| Formula | Space group | System | Theory | Remark | Result |
|---|---|---|---|---|---|
| anti-ThCr2Si2-type La₂BiO₂ | - | strontium dopant on a bismuth site, 1/5 substitution | GGA-PBEsol | - | energy of substitution 1.38 eV |
| hexagonal InAu₂Sb | P6̄m2 | - | GGA-PBEsol | without LO-TO splitting | highest phonon wavenumber at q = 0 (without LO–TO splitting) 163 cm-1 |
| tetragonal Ta₄Ir | I4/m | (101) surface, film 9.0 angstroms in thickness | GGA-PBEsol | - | surface energy σ 3.18 J m⁻² |
| tetragonal LaRuAsO | P4/nmm | zirconium dopant on a lanthanum site, doped with 25% zirconium | HISS | - | density of states within about 0.4 eV of the Fermi energy 0.113 states/eV per atom |